## H-terminated Ge(111) (one H per surface Ge atom), etch step (*Ge)GeF3 + HCl(g) → *GeH + GeClF3(g) (HCl breaking the last Ge-Ge back bond; once the site has reacted with 2 HF), A_cell = 1.25 nm²
r²SCAN+rVV10 results
remark: may include the relief of strain in an etched pit
product Ge-H bond length (new bond): 1.53 angstrom